Relaxed structures from a DFT study of these cases:
- an O vacancy with 2 N in place of 2 O beside it near the interface of amorphous SiO2 on amorphous InGaZnO4
- an O vacancy near the interface of amorphous SiO2 on amorphous InGaZnO4

They can include metastable forms and reference structures, such as a clean host or a free molecule. Learned potentials proposed many of the starting structures, and made any amorphous part.

A periodic cell (Ga20In20N2O147Si35Zn20, charge +2), relaxed in r2SCAN:
244
Lattice="11 0 0 0 11 0 0 0 26.3236" pbc="T T T"
Si 9.347 10.09 0.115
O 4.791 10.284 0.072
O 7.661 9.965 0.259
O 6.779 1.888 0.352
O 9.821 0.55 0.467
Zn 8.896 2.152 0.539
O 4.715 3.719 0.53
O 1.647 7.464 0.516
Zn 0.525 5.794 0.573
Ga 6.303 0.168 0.73
O 2.205 2.515 0.743
O 2.127 10.412 0.816
In 5.476 5.763 0.881
O 9.626 6 1.027
O 6.765 7.399 1.085
O 10.082 9.027 1.129
In 8.716 7.577 1.896
Ga 0.983 8.759 1.861
Zn 3.057 3.894 1.979
O 9.117 3.254 2.123
In 1.883 1.015 2.189
O 1.12 4.756 2.212
O 6.052 10.864 2.508
O 4.37 5.428 2.662
Zn 4.616 9.456 2.692
O 2.751 8.501 2.835
Ga 10.732 3.651 2.861
O 0.013 7.511 3.074
O 0.747 10.286 3.139
O 6.061 2.902 3.215
O 3.499 0.001 3.35
Zn 7.903 2.482 3.345
O 0.5 2.067 3.374
O 3.192 2.615 3.494
O 8.205 8.606 3.648
Zn 3.724 7.03 3.712
Ga 5.607 4.573 3.818
Zn 7.423 10.344 3.843
O 7.071 5.683 3.918
Zn 0.847 5.941 3.892
In 5.025 1.289 4.019
Ga 2.251 9.876 4.149
O 8.563 0.897 4.231
O 5.176 8.291 4.244
O 10.398 4.544 4.525
In 10.64 0.679 4.689
Zn 6.885 7.477 4.831
In 10.002 8.21 4.764
O 2.467 6.19 4.936
Ga 2.55 2.268 5.192
O 6.193 10.992 5.284
In 8.455 4.974 5.369
O 1.731 0.636 5.457
O 4.841 4.689 5.505
O 7.283 3.264 5.707
O 2.691 9.079 5.705
O 10.572 9.884 5.74
O 8.635 6.995 5.847
Zn 5.062 9.416 5.942
O 4.255 1.966 5.966
O 0.24 7.021 6.088
In 7.842 1.281 6.348
O 1.861 3.628 6.327
Ga 3.189 5.029 6.274
O 10.025 1.913 6.367
Zn 10.836 3.692 6.393
Ga 1.948 7.572 6.473
Ga 5.682 3.598 6.803
O 6.239 8.049 6.917
In 2.014 10.534 7.28
O 9.41 4.843 7.383
O 3.215 6.506 7.406
Ga 10.027 6.683 7.486
O 8.13 10.572 7.512
Zn 9.985 9.895 7.571
O 4.253 10.253 7.552
Ga 4.519 1.079 7.695
O 6.154 1.95 7.714
O 3.971 3.986 7.931
O 6.459 4.942 7.96
Zn 5.349 6.687 8.033
Ga 7.524 8.868 7.962
O 1.571 8.625 8.114
O 2.724 1.352 8.286
O 9.242 8.17 8.283
O 0.277 0.031 8.44
Zn 10.284 1.688 8.368
Ga 2.349 3.155 8.415
O 8.463 2.319 8.69
O 0.448 6.18 8.741
O 0.507 3.273 8.78
Ga 7.948 4.132 8.801
In 2.339 7.052 9.379
O 4.424 7.706 9.463
Ga 6.827 1.561 9.56
O 5.019 0.808 9.684
Ga 10.808 4.754 9.668
O 6.86 9.177 9.672
In 4.763 9.721 9.683
Zn 4.882 4.253 9.826
Zn 0.713 9.636 9.866
O 8.991 5.009 10.088
O 3.053 3.156 10.272
O 6.606 3.344 10.271
O 2.619 10.162 10.395
In 2.874 1.17 10.647
O 3.582 5.69 10.613
O 6.412 6.161 10.714
O 10.191 10.432 10.863
O 1.321 8.071 11.034
O 7.485 0.721 11.123
In 8.269 9.686 11.085
O 0.6 4.985 11.332
Ga 8.079 6.078 11.339
Ga 4.879 6.931 11.293
Zn 2.46 4.429 11.577
O 9.531 2.568 11.691
O 9.089 7.585 11.66
O 4.706 8.839 11.81
Ga 10.371 0.94 11.895
O 1.128 1.618 12.109
In 7.488 2.625 12.2
O 3.698 0.402 12.436
In 0.215 6.965 12.376
In 2.624 9.263 12.447
Zn 10.732 3.735 12.639
O 5.408 2.657 12.789
O 8.167 5.239 13.094
O 4.726 6.503 13.164
O 7.4 9.335 13.186
Si 4.705 1.275 13.333
Ga 5.558 9.467 13.318
O 2.872 4.671 13.456
O 2.177 7.312 13.454
O 9.766 10.966 13.468
Zn 8.53 7.892 13.622
O 5.905 0.273 13.718
O 10.822 5.394 13.722
O 1.275 10.269 13.8
Si 3.3 6.243 13.871
O 10.427 8.351 13.855
Zn 7.842 0.154 14.181
In 1.582 1.435 14.191
O 8.139 2.086 14.222
Si 10.751 9.877 14.232
N 8.297 6.137 14.332
O 10.79 2.723 14.366
In 4.521 3.824 14.449
O 3.709 1.894 14.491
O 4.127 9.214 14.464
Si 9.901 5.445 15.02
Si 9.359 2.64 15.179
O 6.263 4.298 15.188
O 3.607 5.905 15.483
Si 7.456 5.187 15.637
N 8.931 4.216 15.722
O 10.353 10.084 15.794
Si 4.315 9.457 16.07
O 1.583 1.188 16.172
O 10.797 6.066 16.199
O 5.395 10.637 16.227
O 9.645 1.621 16.404
O 7.891 10.839 16.397
O 5.071 8.146 16.635
Si 9.506 0.062 16.763
O 4.108 3.72 16.826
O 7.037 6.284 16.813
O 2.983 9.974 16.819
Si 3.553 5.285 17.003
Si 6.491 0.251 17.204
O 6.152 1.848 17.249
Si 2.414 0.453 17.305
O 2.026 5.275 17.497
Si 0.441 5.675 17.632
Si 5.825 7.098 17.614
Si 4.755 2.517 17.807
O 3.667 1.344 17.877
O 4.63 6.026 17.953
O 9.864 10.705 18.282
O 10.676 4.487 18.409
O 0.313 7.056 18.434
O 1.426 0.256 18.569
O 6.555 10.578 18.66
O 6.353 7.937 18.918
Si 10.962 0.52 19.195
O 10.339 2.004 19.153
O 5.148 3.186 19.212
O 2.533 7.882 19.57
Si 10.488 3.504 19.694
Si 6.086 9.395 19.681
Si 1.029 7.348 19.835
O 4.487 9.548 19.904
O 3.183 4.276 20.469
O 0.797 3.442 20.631
Si 4.737 3.888 20.608
O 9.228 3.979 20.611
O 0.177 8.451 20.62
O 0.11 0.036 20.72
O 1.122 5.994 20.692
Si 3.397 8.666 20.694
O 5.487 5.308 20.84
O 6.764 9.614 21.125
Si 1.768 4.597 21.151
O 2.353 9.612 21.518
Si 0.724 9.732 21.451
O 4.127 7.553 21.633
O 5.035 2.916 21.862
Si 5.123 6.341 22.044
Si 8.905 3.922 22.204
O 7.601 3.015 22.466
O 6.539 6.964 22.458
Si 6.907 10.297 22.628
O 6.213 0.764 22.675
O 1.924 4.661 22.744
O 9.03 7.998 22.806
O 8.514 10.546 22.826
Si 6.178 2.36 22.88
O 8.619 5.392 22.866
O 0.077 9.697 22.917
O 10.236 3.406 22.967
Si 7.969 6.849 23.174
O 4.424 5.477 23.253
Si 9.553 9.438 23.376
O 6.312 9.382 23.805
Si 2.985 5.024 23.894
O 5.802 2.771 24.418
Si 10.634 3.441 24.544
O 2.465 6.332 24.708
O 0.796 2.353 24.821
O 3.045 3.673 24.8
O 7.722 6.887 24.788
O 9.606 9.457 24.977
O 2.893 9.074 25.071
O 3.032 0.909 25.15
O 10.961 4.93 25.159
O 9.192 3.165 25.279
Si 2.299 2.361 25.442
In 6.327 8.43 25.597
In 8.779 5.253 25.661
Si 2.844 7.56 25.699
Si 3.194 10.457 25.906
Si 5.986 3.176 25.986
O 6.903 4.529 26.164
O 4.408 7.277 26.156

A periodic cell (Ga20In20N2O147Si35Zn20, charge +5, net moment 1 μB), relaxed in r2SCAN:
244
Lattice="11 0 0 0 11 0 0 0 26.3236" pbc="T T T"
Si 9.347 10.1 0.119
O 4.747 10.29 0.141
O 7.66 9.995 0.252
O 6.765 1.914 0.388
O 9.838 0.55 0.509
Zn 8.902 2.142 0.451
O 4.692 3.76 0.547
Zn 0.513 5.807 0.514
O 1.623 7.478 0.526
Ga 6.295 0.184 0.718
O 2.175 2.515 0.707
O 2.084 10.395 0.8
In 5.474 5.808 0.907
O 9.617 6.002 1.015
O 6.735 7.463 1.139
O 10.064 9.036 1.153
Ga 0.961 8.776 1.835
Zn 3.081 3.886 1.906
In 8.704 7.578 1.89
In 1.875 1.015 2.139
O 9.179 3.192 2.074
O 1.133 4.753 2.168
O 6.053 10.88 2.508
Zn 4.579 9.466 2.595
O 4.357 5.45 2.683
Ga 10.765 3.639 2.819
O 2.721 8.508 2.835
O 0.007 7.524 3.098
O 0.741 10.317 3.125
Zn 7.918 2.426 3.221
O 3.481 0.008 3.327
O 6.103 2.915 3.252
O 0.593 2.111 3.459
O 3.246 2.647 3.464
Zn 3.702 7.046 3.705
O 8.205 8.569 3.695
Ga 5.573 4.573 3.818
Zn 0.891 5.943 3.772
Zn 7.405 10.306 3.814
O 7.046 5.685 3.929
In 5.024 1.289 3.96
Ga 2.246 9.873 4.14
O 8.563 0.87 4.198
O 5.157 8.319 4.203
O 10.379 4.532 4.482
In 10.642 0.615 4.591
Zn 6.85 7.469 4.801
In 9.991 8.136 4.806
O 2.421 6.193 4.948
Ga 2.509 2.246 5.105
O 6.189 0.004 5.287
In 8.434 4.948 5.312
O 1.742 0.606 5.459
O 4.827 4.708 5.525
O 2.67 9.052 5.706
O 10.644 9.834 5.709
O 7.279 3.251 5.793
O 4.245 1.98 5.916
O 8.634 6.956 5.935
Zn 5.051 9.393 5.888
Zn 10.805 3.566 6.213
Ga 3.136 4.985 6.239
O 0.206 7.017 6.214
In 7.804 1.225 6.289
O 1.825 3.564 6.333
O 10.019 1.763 6.383
Ga 1.932 7.551 6.482
Ga 5.653 3.562 6.788
O 6.18 7.992 6.88
O 9.421 4.676 7.306
In 2.019 10.497 7.261
O 3.184 6.451 7.411
Zn 9.985 10.244 7.42
O 8.129 10.349 7.403
Ga 4.513 1.025 7.541
Ga 9.988 6.501 7.509
O 4.275 10.205 7.541
O 6.133 1.865 7.714
O 3.945 3.948 7.92
Zn 5.244 6.62 7.906
O 6.422 4.87 8.028
Ga 7.496 8.705 7.954
O 1.606 8.616 8.175
O 2.785 1.307 8.291
Zn 10.335 1.746 8.399
Ga 2.343 3.105 8.413
O 0.313 0.037 8.48
O 8.784 7.476 8.62
O 8.459 2.215 8.666
Ga 8.018 4.042 8.665
O 0.43 6.132 8.847
O 0.548 3.213 8.951
In 2.355 7.005 9.386
Ga 6.819 1.508 9.524
O 4.454 7.641 9.451
In 4.813 9.638 9.641
Zn 4.917 4.236 9.739
O 6.925 9.133 9.697
O 5.082 0.697 9.758
Ga 10.847 4.703 9.8
Zn 0.786 9.646 9.891
O 9.002 4.947 10.004
O 3.056 3.127 10.297
O 6.572 3.266 10.251
Ga 8.228 6.657 10.252
O 2.658 10.168 10.51
In 3.138 1.138 10.572
O 3.657 5.646 10.642
O 6.562 6.246 10.807
O 10.267 10.429 10.934
O 7.551 0.708 11.097
O 1.381 8.027 11.062
In 8.3 9.724 11.156
Ga 4.943 6.904 11.281
O 0.613 4.982 11.531
O 9.166 7.629 11.517
Zn 2.558 4.402 11.63
O 9.53 2.584 11.721
O 4.722 8.802 11.82
Ga 10.36 0.946 11.933
In 7.476 2.615 12.078
O 0.99 1.811 12.431
In 0.211 6.99 12.397
In 2.653 9.144 12.473
O 3.608 0.607 12.592
Zn 10.95 3.526 12.612
O 5.474 2.7 12.908
O 7.203 5.262 13.121
O 4.712 6.489 13.213
O 7.444 9.14 13.243
Ga 5.624 9.341 13.339
Si 4.847 1.278 13.409
O 9.708 0.068 13.516
O 2.904 4.585 13.541
O 2.133 7.199 13.528
Zn 8.648 7.664 13.458
O 6.018 0.187 13.55
O 9.92 5.927 13.747
O 1.26 10.229 13.747
O 10.378 8.458 13.815
Si 3.305 6.174 13.95
N 7.398 6.002 13.989
In 1.995 1.182 14.141
Zn 7.847 0.212 14.235
O 8.065 2.273 14.214
Si 10.717 9.956 14.235
O 4.127 9.239 14.438
O 10.529 3.525 14.568
In 4.492 3.741 14.659
O 4.031 1.731 14.759
Si 10.201 5.099 15.089
Si 9.109 2.879 15.276
O 6.148 4.301 15.59
O 3.591 5.854 15.57
O 10.401 10.255 15.799
N 8.76 4.526 15.861
Si 7.269 5.283 15.976
O 1.608 1.441 16.082
O 0.277 5.702 16.076
Si 4.237 9.535 16.057
O 5.444 10.592 16.195
O 9.617 1.799 16.343
O 7.891 10.975 16.343
O 2.881 10.164 16.647
Si 9.496 0.213 16.741
O 6.979 6.607 16.82
O 4.798 8.202 16.769
O 4.053 3.691 16.92
Si 3.599 5.273 17.123
Si 6.477 0.279 17.204
O 6.11 1.863 17.248
Si 2.344 0.612 17.252
Si 0.575 5.605 17.682
Si 5.704 7.261 17.717
O 2.154 5.256 17.779
O 3.636 1.343 17.928
Si 4.735 2.504 17.891
O 4.727 5.999 18.013
O 0.331 7.064 18.301
O 9.766 10.837 18.259
O 1.29 0.408 18.441
O 10.655 4.5 18.395
O 6.558 10.632 18.66
O 6.284 8.051 18.992
Si 10.877 0.613 19.197
O 10.223 2.08 19.206
O 5.161 3.167 19.277
O 2.52 7.978 19.48
Si 10.438 3.578 19.733
Si 1.021 7.408 19.728
Si 6.041 9.519 19.745
O 4.441 9.673 19.922
O 3.174 4.285 20.481
O 0.137 8.494 20.501
O 0.769 3.508 20.626
O 9.189 4.111 20.621
O 1.142 6.049 20.58
O 0.093 0.071 20.68
Si 4.724 3.905 20.659
Si 3.361 8.722 20.66
O 5.48 5.326 20.85
Si 1.756 4.663 21.127
O 6.728 9.723 21.172
Si 0.672 9.742 21.399
O 2.296 9.62 21.495
O 4.104 7.584 21.554
O 4.995 2.952 21.925
Si 5.091 6.385 22.026
Si 8.863 3.982 22.214
O 7.573 3.053 22.446
O 6.499 7.017 22.456
O 1.877 4.766 22.722
Si 6.873 10.358 22.697
O 6.183 0.82 22.769
O 8.979 8.027 22.828
Si 6.162 2.415 22.923
O 10.211 3.445 22.931
O 8.567 5.419 22.942
O 0.028 9.693 22.861
O 8.48 10.586 22.897
O 4.383 5.536 23.239
Si 7.912 6.889 23.198
Si 9.527 9.459 23.388
O 6.259 9.419 23.843
Si 2.958 5.046 23.88
O 5.82 2.861 24.458
Si 10.614 3.453 24.502
O 3.022 3.664 24.746
O 0.766 2.356 24.787
O 2.448 6.31 24.766
O 7.659 6.918 24.816
O 9.642 9.471 24.99
O 3.009 0.901 25.14
O 10.933 4.937 25.136
O 2.886 9.069 25.067
O 9.162 3.183 25.23
Si 2.273 2.358 25.398
In 8.759 5.275 25.628
In 6.294 8.45 25.617
Si 2.83 7.564 25.715
Si 3.166 10.453 25.896
Si 5.984 3.218 26.029
O 4.391 7.303 26.194
O 6.918 4.551 26.267

A periodic cell (Ga20In20N2O147Si35Zn20, charge +4), relaxed in r2SCAN:
244
Lattice="11 0 0 0 11 0 0 0 26.3236" pbc="T T T"
Si 9.351 10.095 0.119
O 4.767 10.283 0.11
O 7.663 9.982 0.257
O 6.764 1.902 0.386
O 9.837 0.547 0.502
Zn 8.895 2.138 0.48
O 4.694 3.748 0.541
Zn 0.514 5.802 0.531
O 1.629 7.473 0.528
Ga 6.298 0.173 0.722
O 2.187 2.508 0.72
O 2.107 10.395 0.81
In 5.473 5.795 0.9
O 9.617 6 1.021
O 6.735 7.449 1.133
O 10.071 9.029 1.148
Ga 0.966 8.768 1.844
Zn 3.077 3.884 1.922
In 8.703 7.577 1.887
O 9.155 3.207 2.092
In 1.884 1.012 2.157
O 1.129 4.75 2.181
O 6.047 10.865 2.509
Zn 4.588 9.454 2.632
O 4.356 5.444 2.677
Ga 10.751 3.641 2.826
O 2.728 8.502 2.843
O 0.011 7.519 3.095
O 0.747 10.31 3.127
O 6.084 2.91 3.228
Zn 7.909 2.439 3.261
O 3.486 10.999 3.345
O 0.569 2.101 3.433
O 3.231 2.631 3.473
Zn 3.703 7.035 3.716
O 8.2 8.569 3.686
Ga 5.578 4.569 3.814
Zn 0.879 5.936 3.801
Zn 7.405 10.307 3.823
O 7.048 5.682 3.933
In 5.025 1.286 3.974
Ga 2.244 9.868 4.15
O 8.561 0.867 4.204
O 5.159 8.305 4.225
O 10.38 4.533 4.493
In 10.642 0.63 4.602
Zn 6.853 7.466 4.823
In 9.986 8.148 4.794
O 2.421 6.198 4.955
Ga 2.528 2.255 5.135
In 8.431 4.949 5.328
O 6.187 10.998 5.287
O 1.739 0.62 5.465
O 4.819 4.7 5.51
O 7.272 3.235 5.745
O 2.679 9.057 5.715
O 10.652 9.84 5.696
O 4.258 1.983 5.935
O 8.623 6.971 5.926
Zn 5.044 9.396 5.911
O 0.195 7.029 6.191
In 7.804 1.226 6.3
O 1.833 3.583 6.333
Zn 10.808 3.585 6.251
Ga 3.149 5.007 6.256
O 10.011 1.779 6.385
Ga 1.919 7.562 6.495
Ga 5.662 3.569 6.778
O 6.172 8.007 6.911
O 9.411 4.699 7.305
In 2.03 10.512 7.271
O 3.176 6.468 7.425
Zn 10.003 10.227 7.416
O 8.149 10.352 7.372
Ga 9.969 6.532 7.5
Ga 4.519 1.056 7.593
O 4.272 10.235 7.552
O 6.153 1.886 7.723
O 3.956 3.964 7.919
O 6.442 4.888 7.972
Zn 5.261 6.644 7.984
Ga 7.486 8.74 7.973
O 1.575 8.636 8.16
O 2.77 1.332 8.289
Zn 10.319 1.748 8.409
Ga 2.343 3.132 8.409
O 0.31 0.053 8.471
O 8.783 7.52 8.626
O 8.46 2.243 8.697
Ga 7.991 4.066 8.707
O 0.42 6.164 8.797
O 0.534 3.239 8.894
In 2.321 7.042 9.398
O 4.394 7.705 9.455
Ga 6.811 1.561 9.568
O 5.05 0.758 9.749
Zn 4.906 4.285 9.749
O 6.912 9.233 9.693
In 4.794 9.687 9.659
Ga 10.848 4.732 9.754
Zn 0.746 9.698 9.912
O 9.008 4.993 9.996
O 6.573 3.336 10.249
O 3.043 3.158 10.285
Ga 8.215 6.687 10.269
O 2.631 10.201 10.496
In 3.089 1.174 10.584
O 3.643 5.679 10.63
O 6.49 6.296 10.609
O 10.227 10.543 10.912
O 1.322 8.08 11.06
O 7.506 0.79 11.153
In 8.279 9.807 11.168
Ga 4.931 6.936 11.277
O 0.651 5.021 11.428
O 9.115 7.676 11.541
Zn 2.544 4.428 11.626
O 9.481 2.669 11.775
O 4.702 8.846 11.815
Ga 10.319 1.033 11.968
In 7.435 2.728 12.147
O 0.951 1.897 12.419
In 0.187 7.007 12.402
In 2.625 9.188 12.473
O 3.542 0.61 12.594
Zn 10.86 3.693 12.634
O 5.406 2.725 12.861
O 7.463 5.293 13.089
O 4.723 6.519 13.191
O 7.411 9.28 13.209
Ga 5.583 9.414 13.332
Si 4.762 1.322 13.406
O 9.681 0.056 13.503
O 2.902 4.638 13.528
O 2.147 7.254 13.506
Zn 8.51 7.729 13.472
O 5.935 0.249 13.594
O 10.265 5.625 13.656
O 1.203 10.235 13.737
O 10.3 8.412 13.845
Si 3.31 6.22 13.933
N 7.633 6.053 14.024
In 1.89 1.247 14.144
Zn 7.803 0.221 14.221
Si 10.666 9.929 14.227
O 8.05 2.234 14.254
O 4.1 9.249 14.44
In 4.535 3.816 14.61
O 3.928 1.829 14.721
O 10.598 3.324 14.668
Si 10.332 4.941 15.098
Si 9.101 2.832 15.324
O 6.207 4.304 15.523
O 3.601 5.895 15.559
Si 7.34 5.344 15.749
N 8.821 4.505 15.82
O 10.357 10.226 15.793
O 1.548 1.37 16.102
O 0.373 5.597 16.093
Si 4.227 9.527 16.059
O 5.393 10.626 16.195
O 9.533 1.754 16.434
O 7.856 10.905 16.356
O 7.02 6.622 16.699
O 4.84 8.209 16.745
O 2.87 10.121 16.685
Si 9.456 0.159 16.761
O 4.089 3.713 16.887
Si 3.65 5.295 17.107
Si 6.453 0.273 17.199
O 6.114 1.862 17.237
Si 2.332 0.579 17.261
Si 5.79 7.249 17.639
Si 0.633 5.54 17.699
O 2.228 5.27 17.82
O 3.622 1.359 17.888
Si 4.735 2.511 17.854
O 4.799 6.005 17.978
O 0.321 6.992 18.312
O 9.774 10.769 18.271
O 10.74 4.412 18.412
O 1.307 0.378 18.479
O 6.526 10.64 18.663
O 6.357 8.041 18.93
Si 10.877 0.556 19.207
O 10.216 2.019 19.246
O 5.143 3.148 19.262
O 2.511 7.906 19.486
Si 1.01 7.344 19.736
Si 6.055 9.479 19.714
Si 10.469 3.516 19.752
O 4.451 9.588 19.896
O 3.181 4.262 20.509
O 0.136 8.434 20.514
O 9.223 4.082 20.63
O 1.119 5.986 20.594
Si 3.365 8.659 20.647
O 0.087 0.008 20.692
O 0.789 3.434 20.665
Si 4.73 3.872 20.651
O 5.494 5.288 20.855
Si 1.756 4.614 21.149
O 6.729 9.69 21.15
Si 0.681 9.684 21.402
O 2.306 9.569 21.483
O 4.102 7.533 21.561
O 5.013 2.913 21.913
Si 5.099 6.344 22.029
Si 8.88 3.958 22.218
O 7.588 3.028 22.447
O 6.503 6.986 22.459
O 1.877 4.742 22.741
Si 6.892 10.326 22.672
O 6.206 0.79 22.759
O 8.987 7.997 22.831
Si 6.177 2.386 22.917
O 8.572 5.396 22.942
O 0.049 9.639 22.871
O 8.501 10.553 22.86
O 10.22 3.427 22.951
O 4.393 5.5 23.248
Si 7.915 6.863 23.202
Si 9.537 9.431 23.384
O 6.288 9.39 23.826
Si 2.962 5.032 23.89
O 5.824 2.832 24.451
Si 10.616 3.442 24.525
O 0.77 2.345 24.807
O 3.026 3.655 24.762
O 2.457 6.308 24.76
O 7.663 6.899 24.819
O 9.635 9.467 24.986
O 3.015 0.897 25.142
O 2.886 9.065 25.068
O 9.164 3.171 25.247
O 10.942 4.926 25.153
Si 2.277 2.35 25.413
In 8.765 5.26 25.641
In 6.3 8.443 25.614
Si 2.833 7.559 25.715
Si 3.177 10.448 25.898
Si 5.984 3.203 26.023
O 4.395 7.297 26.189
O 6.914 4.539 26.253

A periodic cell (Ga20In20N2O147Si35Zn20, charge +6), relaxed in r2SCAN:
244
Lattice="11 0 0 0 11 0 0 0 26.3236" pbc="T T T"
Si 9.314 10.095 0.106
O 4.758 10.272 0.112
O 7.635 9.99 0.226
O 6.762 1.91 0.389
O 9.788 0.555 0.518
Zn 8.87 2.161 0.535
O 4.696 3.764 0.54
Zn 0.506 5.808 0.535
O 1.605 7.481 0.531
Ga 6.281 0.182 0.719
O 2.206 2.515 0.716
O 2.096 10.396 0.809
In 5.466 5.804 0.903
O 9.597 6.005 0.99
O 6.712 7.464 1.144
O 10.037 9.048 1.151
Ga 0.969 8.776 1.848
Zn 3.075 3.884 1.93
In 8.679 7.573 1.893
O 9.12 3.215 2.138
In 1.895 1.017 2.156
O 1.11 4.749 2.173
O 6.046 10.854 2.506
Zn 4.585 9.444 2.619
O 4.347 5.438 2.682
Ga 10.747 3.639 2.841
O 2.733 8.496 2.848
O 0.002 7.513 3.086
O 0.749 10.298 3.125
O 6.058 2.907 3.219
Zn 7.885 2.459 3.345
O 3.493 10.985 3.337
O 0.526 2.071 3.391
O 3.196 2.608 3.473
Zn 3.702 7.029 3.722
O 8.203 8.564 3.693
Ga 5.576 4.572 3.817
Zn 0.879 5.936 3.8
Zn 7.402 10.297 3.821
O 7.049 5.679 3.939
In 5.025 1.272 3.975
O 8.554 0.857 4.212
O 5.166 8.298 4.225
Ga 2.244 9.87 4.158
O 10.385 4.531 4.499
In 10.642 0.612 4.601
Zn 6.862 7.46 4.837
In 9.993 8.136 4.803
O 2.42 6.186 4.956
Ga 2.542 2.236 5.159
In 8.434 4.95 5.344
O 6.187 10.973 5.282
O 1.747 0.598 5.455
O 4.819 4.685 5.514
O 7.283 3.214 5.708
O 2.695 9.043 5.714
O 10.665 9.826 5.703
O 4.267 1.962 5.936
O 8.623 6.97 5.927
Zn 5.032 9.38 5.912
Zn 10.811 3.571 6.248
O 0.201 7.014 6.211
In 7.823 1.211 6.318
O 1.835 3.563 6.345
Ga 3.146 4.987 6.256
O 10.03 1.761 6.384
Ga 1.931 7.548 6.497
Ga 5.671 3.549 6.77
O 6.179 7.984 6.885
O 9.423 4.682 7.307
In 2.033 10.496 7.274
O 3.187 6.449 7.42
Zn 10.007 10.211 7.425
O 8.152 10.326 7.372
Ga 10.003 6.5 7.531
O 4.284 10.21 7.548
Ga 4.527 1.034 7.607
O 6.164 1.868 7.7
O 3.964 3.939 7.926
Zn 5.263 6.606 7.941
O 6.461 4.87 7.96
Ga 7.495 8.707 7.962
O 1.601 8.611 8.168
O 2.773 1.312 8.289
Zn 10.343 1.734 8.412
Ga 2.348 3.113 8.422
O 0.319 0.029 8.48
O 8.79 7.484 8.621
O 8.47 2.213 8.663
Ga 8.001 4.039 8.708
O 0.438 6.129 8.847
O 0.547 3.217 8.94
In 2.357 7.012 9.399
Ga 6.828 1.516 9.53
O 4.45 7.653 9.452
O 5.062 0.731 9.715
O 6.926 9.17 9.691
In 4.812 9.65 9.666
Zn 4.896 4.221 9.762
Ga 10.855 4.701 9.809
Zn 0.777 9.65 9.91
O 9.012 4.959 10.008
O 6.591 3.293 10.227
O 3.057 3.134 10.3
Ga 8.24 6.666 10.261
O 2.66 10.169 10.502
In 3.104 1.145 10.589
O 3.658 5.649 10.64
O 6.546 6.256 10.734
O 10.252 10.453 10.919
O 7.524 0.724 11.104
O 1.374 8.038 11.064
In 8.292 9.74 11.175
Ga 4.943 6.909 11.288
O 0.622 4.984 11.527
O 9.155 7.642 11.53
Zn 2.558 4.41 11.641
O 9.526 2.595 11.718
O 4.728 8.815 11.818
Ga 10.36 0.958 11.939
In 7.473 2.633 12.094
O 0.998 1.818 12.412
In 0.213 6.998 12.41
In 2.657 9.152 12.487
O 3.607 0.598 12.586
Zn 10.94 3.541 12.62
O 5.465 2.706 12.878
O 7.191 5.326 13.15
O 4.713 6.505 13.204
O 7.442 9.169 13.232
Ga 5.621 9.362 13.344
Si 4.839 1.289 13.4
O 9.703 0.07 13.509
O 2.913 4.598 13.542
O 2.138 7.212 13.525
Zn 8.626 7.669 13.478
O 6.013 0.205 13.556
O 9.971 5.89 13.736
O 1.248 10.234 13.739
O 10.359 8.458 13.821
N 7.477 6.04 14.032
Si 3.309 6.185 13.951
In 1.983 1.194 14.143
Zn 7.844 0.223 14.245
O 8.068 2.277 14.216
Si 10.707 9.958 14.237
O 4.12 9.249 14.435
O 10.546 3.497 14.578
O 4.017 1.754 14.74
In 4.509 3.758 14.655
Si 10.232 5.078 15.092
Si 9.11 2.881 15.285
O 6.17 4.308 15.571
O 3.596 5.87 15.569
O 10.395 10.261 15.799
N 8.777 4.531 15.856
Si 7.287 5.319 15.908
O 1.597 1.447 16.08
O 0.304 5.683 16.081
Si 4.229 9.543 16.058
O 5.434 10.604 16.189
O 7.886 10.972 16.34
O 9.605 1.8 16.357
O 2.872 10.172 16.647
Si 9.49 0.213 16.746
O 6.983 6.626 16.785
O 4.795 8.212 16.766
O 4.064 3.702 16.909
Si 3.61 5.282 17.122
Si 6.471 0.287 17.196
O 6.111 1.871 17.241
Si 2.338 0.622 17.252
Si 0.589 5.597 17.689
Si 5.718 7.265 17.695
O 2.171 5.257 17.792
O 3.634 1.353 17.918
Si 4.736 2.512 17.881
O 4.742 6.005 18.006
O 0.335 7.056 18.305
O 9.764 10.84 18.265
O 1.286 0.432 18.446
O 10.668 4.496 18.409
O 6.554 10.642 18.654
O 6.296 8.054 18.974
Si 10.871 0.623 19.201
O 10.203 2.085 19.232
O 5.153 3.168 19.275
O 2.523 7.972 19.483
Si 10.435 3.582 19.747
Si 1.022 7.406 19.73
Si 6.044 9.516 19.723
O 4.448 9.669 19.921
O 3.169 4.289 20.495
O 0.14 8.497 20.499
O 9.195 4.133 20.649
O 1.14 6.054 20.599
O 0.092 0.075 20.684
O 0.759 3.507 20.651
Si 4.718 3.902 20.654
Si 3.364 8.722 20.655
O 5.478 5.32 20.857
Si 1.75 4.665 21.137
O 6.738 9.719 21.154
Si 0.68 9.745 21.39
O 2.302 9.623 21.493
O 4.107 7.589 21.56
O 4.989 2.948 21.924
Si 5.087 6.385 22.022
Si 8.858 3.979 22.231
O 7.568 3.051 22.457
O 6.503 7.012 22.452
O 1.871 4.76 22.737
Si 6.872 10.354 22.669
O 6.182 0.812 22.766
O 8.989 8.014 22.835
Si 6.153 2.41 22.915
O 0.035 9.691 22.856
O 8.478 10.575 22.892
O 10.19 3.421 22.966
O 8.561 5.404 23.009
Si 7.904 6.894 23.207
O 4.381 5.55 23.251
Si 9.537 9.453 23.375
O 6.257 9.404 23.815
Si 2.961 5.044 23.882
O 5.818 2.849 24.456
Si 10.627 3.429 24.521
O 3.04 3.661 24.75
O 0.788 2.352 24.805
O 2.43 6.291 24.786
O 7.64 6.943 24.825
O 9.646 9.491 24.982
O 3.024 0.897 25.143
O 10.921 4.934 25.138
O 2.873 9.062 25.068
O 9.203 3.169 25.31
Si 2.3 2.356 25.407
In 8.742 5.284 25.589
In 6.253 8.456 25.615
Si 2.814 7.559 25.716
Si 3.166 10.446 25.893
Si 5.985 3.212 26.021
O 4.376 7.298 26.193
O 6.922 4.545 26.26
